Ta<sub>2</sub>Mo<sub>2</sub>Se<sub>5</sub>Te<sub>3</sub> [P1], neutral vacant Ta site (next to 5 Se and 1 Te), 24-atom cell, from the pure elements | rev-vdW-DF2 | E<sub>f</sub>: 3.15 eV
Sc<sub>3</sub>Pt<sub>2</sub>Au [P4/mmm], neutral antisite Sc on the Pt sublattice, 24-atom cell, from the pure elements | AM05 (remark: doubtful: it includes the strain energy of another functional's geometry) | E<sub>f</sub>: 2.39 eV
Sc<sub>5</sub>Sn<sub>2</sub>Sb [I4/mcm], neutral vacant Sc site (11-fold site), 32-atom cell, from the pure elements | r2SCAN+SOC (remark: doubtful: it includes the strain energy of another functional's geometry) | E<sub>f</sub>: 1.52 eV
SrMgPd<sub>2</sub>Ga [I-4m2], neutral antisite Pd on the Ga sublattice, 25-atom cell, from the pure elements | LDA (remark: doubtful: it includes the strain energy of another functional's geometry) | E<sub>f</sub>: 0.40 eV